DFT results

| Compound | System | Functional | Remark | Ti 2p3/2 binding energy shift relative to the substrate peak [eV] | Final-state relaxation term in BE(Ti 2p3/2) − BE(substrate Ti 2p3/2) [eV] |
|---|---|---|---|---|---|
| hydroxylated (001) surface of anatase TiO<sub>2</sub> with 4.7 terminal OH groups per nm² | surface Ti atom (bonded to 5 O, and to O of the adsorbate; 1.5 Å below the adsorbate-free surface's top heavy atom) beside the adsorbed product of the step O-TiCl3* + H2O → O-TiCl2(OH)* + HCl (earlier: TiCl4 binds at O-H and loses Cl as HCl), surface coverage 0.78 nm⁻² | r²SCAN ΔSCF on r²SCAN+rVV10 geometries | its lab check passed, but had no case like this; the real surface's full reconstruction is left out; the product may have lower forms; less sure for a transition metal in a compound | 0.12 | 0.13 |